With DFT-PBEsol, we obtain for K2AgMnF6 in Fm-3m a DOS within ~0.2 eV of E_F of 0.197 states/eV per atom, a near-E_F spin polarization of 100 % and a largest local spin magnetic moment μ_spin of 3.753 Bohr magnetons.

Calculations on Al4NPAs2 in Pmm2 with PBE+D3(BJ) yield a DOS within ~0.2 eV of E_F of 0.197 states/eV per atom.

With DFT-PBE, we obtain for FeCoB2 in Amm2 a DOS within ~0.2 eV of E_F of 0.627 states/eV per atom, an average v_F of 2.053 10⁵ m/s, a near-E_F spin polarization of -29.72 % and a largest local spin magnetic moment μ_spin of 0.973 Bohr magnetons.

Calculations on Sn2PbSi in Pmm2 ((001)-plane biaxial strain: -1.5%) with LAK (remark: doubtful) yield a DOS within ~0.2 eV of E_F of 0.085 states/eV per atom.

Calculations on Pb4SiC3 in P3m1 (at 6 GPa) with DFT (LDA) yield a DOS within ~0.2 eV of E_F of 0.250 states/eV per atom.

Calculations on GeGa2Te4 in I-4m2 with DFT-PBE yield a DOS within ~0.2 eV of E_F of 0.580 states/eV per atom.

Calculations on CoGe in F-43m with PW91 yield a DOS within ~0.2 eV of E_F of 0.622 states/eV per atom and an average v_F of 5.028 10⁵ m/s.

Calculations on NbSiC2 in R3m with DFT-PBE yield a DOS within ~0.2 eV of E_F of 0.467 states/eV per atom and an average v_F of 3.311 10⁵ m/s.

With DFT-PBE, we obtain for Cr3InN in Pm-3m a DOS within ~0.2 eV of E_F of 1.163 states/eV per atom.

With DFT-PBEsol, we obtain for MgLiSn in F-43m a DOS within ~0.2 eV of E_F of 0.432 states/eV per atom and an average v_F of 8.573 10⁵ m/s.

Calculations on ScTa in P4/mmm with DFT-PBEsol yield a DOS within ~0.2 eV of E_F of 1.183 states/eV per atom and an average v_F of 3.483 10⁵ m/s.

Calculations on Na2BaNBr in P4/mmm with PW91+SOC yield a DOS within ~0.2 eV of E_F of 0.317 states/eV per atom.